DFT results

r²SCAN gives tetragonal BeZn3S4 (I-42m, tetragonal) an orientationally averaged electronic relative permittivity ε_r,∞ of 5.328, an orientationally averaged refractive index in the long-wavelength limit of 2.308 and a birefringence (n_e − n_o) of -0.007.
optB88-vdW gives ZrW2S2Se4 (P-3m1) a K_0 of 40 GPa.
r²SCAN predicts that orthorhombic BaAu2P4 (Fddd, orthorhombic) (biaxially strained by +2% in the (010) plane, cell otherwise fixed) (remark: without LO-TO splitting) has a highest Γ-point phonon frequency of 450 cm^-1.
r2SCAN+D3(BJ)-ATM gives hexagonal BaZnCu (P-6m2, hexagonal) (in the BaAuCu lattice) (remark: doubtful) an ω_p ∥ c of 4.286 eV.
WC gives gallium nitride a computed direct gap E_g,dir of 1.908 eV. Experiment gives it a band gap of 3.42 eV (direct).
Stillinger-Weber (force field) gives monoclinic Hg4SSe3 (Cm, monoclinic) (remark: without LO-TO splitting) a highest Γ-point phonon frequency of 331 cm^-1.
rSCAN predicts that tetragonal SbVO4 (I41/amd, tetragonal) has a computed E_gap of 1.64 eV.
r²SCAN gives tetragonal CdZrNi2 (P4/mmm, tetragonal) a computed E_gap of 0.00 eV.
GGA-PBEsol gives monoclinic Mg2Hg4Se5S (Cm, monoclinic) (+1.5% isotropic strain within the (100) plane) a cell volume per atom of 27.6 Å^3/atom.
OFR2 predicts that SrCaSi (F-43m) has a CBM effective mass of 0.48 m_0.
r²SCAN predicts that monoclinic GaIn3As2BiSb (Cm, monoclinic) has a computed E_gap of 0.00 eV.
evGW0@r2SCAN gives Sr2AsI (R-3m) (+3% uniaxial strain along [1-100]) a computed E_gap of 2.65 eV.